crystal & space group & case & functional & remark & result \\
\hline
reaction Pt(CH3)2(cod)(g) + 11 H2(g) → Pt(s) + 10 CH4(g) & - & cod: 1,5-cyclooctadiene & optB88-vdW//rev-vdW-DF2 & this method missed its lab check, putting depositions too far uphill & ZPE-uncorrected reaction energy (electronic energies only) -9.87 eV; reaction Gibbs energy at 200 °C with all gaseous species at partial pressures of 1 bar -7.94 eV; reaction Gibbs energy at 300 °C with all gaseous species at partial pressures of 1 bar -7.85 eV; reaction Gibbs energy at 400 °C with all gaseous species at partial pressures of 1 bar -7.72 eV \\
wurtzite BeO & P63mc & B on Be's site next to interstitial H, in its lowest form at each charge & HSE06 & the pair may not be bound; not checked against measurements & ΔEf (q = +2, EF = E_VBM) at a hydrostatic volume change ΔV/V0 = -1.5% 71 meV; ΔEf (q = +2, EF = E_VBM) at a hydrostatic volume change ΔV/V0 = +1.5% -74 meV; formation energy at -2% (001) biaxial strain relative to the unstrained crystal, charge state +2, Fermi level at the valence band maximum 136 meV; formation energy at +2% (001) biaxial strain relative to the unstrained crystal, charge state +2, Fermi level at the valence band maximum 65 meV; formation energy at -1% strain under [100] uniaxial stress relative to the unstrained crystal, charge state +2, energetically most favourable orientation, Fermi level at the valence band maximum 9 meV; formation energy at +1% strain under [100] uniaxial stress relative to the unstrained crystal, charge state +2, energetically most favourable orientation, Fermi level at the valence band maximum 14 meV \\